DFT results

According to r2SCAN meta-GGA, Ba2NiN2 (I4/mmm) has a minimum nickel–nitrogen bond distance d$_{min}$ of 1.74 angstrom and a minimum barium–nitrogen bond distance d$_{min}$ of 2.80 angstrom.